Computed values

PBE0-D3(BJ)//ωB97X-D3(BJ) run on La(NH2)⁻ formation through loss of neutral NH2 in DEA to gaseous La(NH2)2 (remark: not checked against measurements) finished: thermodynamic threshold energy at 0 K = 3.32 eV
B2GP-PLYP-D3(BJ)//ωB97X-D3(BJ) run on gas-phase dissociative electron attachment e⁻ + In(EtCp)Me → InMe + EtCp⁻ (remark: not checked against measurements) finished: thermodynamic threshold energy at 0 K = -0.51 eV
B2GP-PLYP-D3(BJ)//ωB97X-D3(BJ) run on gas-phase ion-pair formation e⁻ + ZrF3(NMe2) → ZrF2(NMe2)⁺ + F⁻ + e⁻ (remark: not checked against measurements) finished: thermodynamic threshold energy at 0 K = 9.94 eV
ωB97M-V//ωB97X-D3(BJ) run on electron-impact cracking of GeH(SiH3) gas to Ge(SiH3)⁺ + H + 2e⁻ (remark: not checked against measurements) finished: thermodynamic threshold energy at 0 K = 10.32 eV
ωB97M-V//ωB97X-D3(BJ) run on gas-phase dissociative ionization e⁻ + PdCp(allyl) → PdCp⁺ + allyl + 2 e⁻ (remark: not checked against measurements) finished: thermodynamic threshold energy at 0 K = 9.77 eV
ωB97M-V//ωB97X-D3(BJ) run on gas-phase dissociative ionization e⁻ + TiCpBr → TiCp⁺ + Br + 2 e⁻ (remark: not checked against measurements) finished: thermodynamic threshold energy at 0 K = 10.26 eV
r2SCAN-D4//ωB97X-D3(BJ) run on the gas-phase dissociative ionization e⁻ + Nb(NtBu)H2 → NbH2 + NtBu⁺ (rearranged) + 2 e⁻ (remark: not checked against measurements) finished: thermodynamic threshold energy at 0 K = 11.45 eV
r2SCAN-D4//ωB97X-D3(BJ) run on AlCl⁺ + H2O + 2e⁻ channel in electron ionization of gas-phase AlCl(OH2) (remark: not checked against measurements) finished: thermodynamic threshold energy at 0 K = 9.31 eV
CCSD(T)//ωB97X-D3(BJ) run on CoI⁻ formation through loss of neutral CO in DEA to gaseous CoI(CO) (remark: not checked against measurements; a ground state's spin is unsure) finished: thermodynamic threshold energy at 0 K = 0.34 eV
CCSD(T)//ωB97X-D3(BJ) run on dissociative electron attachment to gas-phase CF yielding F⁻ and C (remark: not checked against measurements) finished: thermodynamic threshold energy at 0 K = 2.26 eV
ωB97M-V//ωB97X-D3(BJ) run on fragmentation of a free PbH molecule into the Pb⁻ anion and atomic hydrogen upon electron capture (remark: not checked against measurements) finished: thermodynamic threshold energy at 0 K = 1.56 eV
r2SCAN-D4//ωB97X-D3(BJ) run on gas-phase dissociative electron attachment e⁻ + SiBr(OMe) → Si(OMe)⁻ + Br (remark: not checked against measurements) finished: thermodynamic threshold energy at 0 K = 3.34 eV